Computed values

AlAs (aluminium arsenide) (F-43m, cubic), 60° perfect dislocation, Burgers vector 1/2⟨110⟩, line along ⟨110⟩, glide plane (111), core structure: glide set, with a 5/7 ring and a single period, dipole array with cores 20 Å apart by r²SCAN (remark: not checked against measurements) -> smallest bond angle (at the As core) 81 degrees, largest bond angle (at the As core) 135 degrees, lowest change in an atom's Voronoi volume from the bulk (at the As core) -7.6 %, highest change in an atom's Voronoi volume from the bulk (at the As core) 9.2 %
the gas-phase dissociative electron attachment e⁻ + Te(OMe) → Te⁻ + OCH3 by r²SCAN-D4//ωB97X-D3(BJ) (remark: not checked against measurements) -> thermochemical threshold energy at 0 K 0.09 eV
CH3I adsorbed on Al/Sc-terminated Al3Sc(111) by rev-vdW-DF2 -> shortest bond from adsorbate I to surface Sc 2.95 Å, C-H bond length within the adsorbate 1.09 Å, C-I bond length within the adsorbate 2.19 Å
sapphire (aluminum(III) oxide), C–O defect pair (C(Al)–O(i)), charge -1, C1 symmetry, local vibrational mode: the highest of 3, shared by the defect's O and C by r²SCAN (remark: its lab check passed, but had no case like this) -> isotope shift of the harmonic wavenumber (¹³C in place of ¹²C at the defect's C) -47.5 cm-1, isotope shift of the harmonic wavenumber (¹⁸O in place of ¹⁶O at the defect's O) -43.5 cm-1
wurtzite GaN (P63mc), As on N's site next to a vacancy of Ga, net spin 1 μB at charge -2 and 0 μB at charge -3 by HISS (remark: such barriers missed their lab check, and real ones can be far lower) -> classical capture barrier from the configuration-coordinate curves (electron capture at charge -2) 0.02 eV, Marcus capture barrier (electron capture at charge -2) 0.02 eV
a-In–Ga–Zn–O with cation ratio In:Ga:Zn = 2:2:1, Ga atom (bonded to 5 O; 2.66 Å from the defect) at interstitial H (charge +1; as a hydroxyl; nearest metals Zn at 2.4 Å, In at 2.4 Å, Zn at 2.6 Å, Ga at 2.7 Å and Zn at 2.9 Å) by HSE06 on r²SCAN geometries (remark: such values missed their lab check; a learned potential made the glass) -> quadrupole coupling C_Q of ⁷¹Ga 18.1 MHz
amorphous In-Ga-Zn oxide (In:Ga:Zn = 1:3:2), In atom (bonded to 5 O; 2.27 Å from the defect) at an O vacancy (charge +2; the missing O was bonded to 1 In and 2 Ga; nearest metals Ga at 2.3 Å, In at 2.3 Å, Ga at 2.8 Å, Ga at 3.2 Å and Ga at 3.2 Å) by r²SCAN (remark: such values missed their lab check, which had only other elements; a learned potential made the glass) -> quadrupole coupling C_Q of ¹¹⁵In -161 MHz, field-gradient asymmetry η 0.27
the gas-phase dissociative electron attachment e⁻ + Hf(NH2)(NMe2)2 → Hf(NH2)(NMe2) + NMe2⁻ by PBE0-D3(BJ)//ωB97X-D3(BJ) (remark: not checked against measurements) -> thermochemical threshold energy at 0 K 3.41 eV
neutral O atom interacting with a neutral Cs atom in vacuum, putative electronic ground state by scalar-relativistic r²SCAN -> highest occupied orbital energy (1.8 Å apart) -4.82 eV, highest occupied orbital energy (2 Å apart) -4.97 eV
c-boron nitride, Cl interstitial (Cl(i)) by DD-RSH-CAM (remark: a lower state may be missing; this method missed its lab check) -> transition level above valence band (+1/0) 3.94 eV, transition level below conduction band (+1/0) 2.60 eV
Mo (molybdenum) (Im-3m, cubic), (111) surface plane, 15.5 Å slab model cut between planes separated by 0.91 Å, atomic positions optimized in a (1×1) cell by r²SCAN -> work function 4.03 eV [experiment: work function 4.55 eV (bcc, single crystal, (111) face)]
bixbyite diindium trioxide, O vacancy, 1×10²⁰ cm⁻³ of defects in the +2 charge state, neglecting phonon-carrier scattering by HSE06 (partly with r²SCAN force constants) + T-matrix and Boltzmann transport (remark: the same calculation in r2SCAN missed its lab check on dopants that give free carriers; the defect's scattering is probably a little low; the change in the bonds probably reaches beyond the atoms calculated; a lower structure may have been missed; this charge state may not be the stable one) -> lattice thermal conductivity at 200 K 17.6 W/(m K), lattice thermal conductivity at 400 K 8.38 W/(m K), lattice thermal conductivity at 600 K 5.80 W/(m K)
Σ21 (4-21)[11-2] symmetric tilt grain boundary in rock-salt MgO by r²SCAN -> shortest Mg-Mg distance 2.71 Å, shortest Mg-O distance 1.84 Å, shortest O-O distance 2.79 Å
RuAl (Pm-3m), free-standing 1.9 nm thick (110) film, 9 atomic layers by PBEsol + non-self-consistent spin-orbit coupling on rescaled r²SCAN geometries (remark: functionals differ widely on its moments) -> density of states at the Fermi level 0.868 states/(eV atom)
second transition state for H3PO4-assisted hydrolysis of the Si–N bond in the silicon nitride cluster model Si(NH2)3-N(SiH3)2 in aqueous solution, 3 further explicit waters, etchant at 1 mol/L, associative path; at this point: 2 H transfers by B3LYP-D4/C-PCM -> Si-N distance (bond to the leaving group) 1.749 Å, magnitude of the imaginary frequency 965 cm-1
gas-phase ligand exchange between WCl6 and SiH(CH3)3 to form WHCl5 and SiCl(CH3)3 by ωB97X-D3(BJ) -> reaction entropy at 298 K and 1 bar 31.7 J/(mol K), zero-point contribution to the reaction enthalpy 3.0 kJ/mol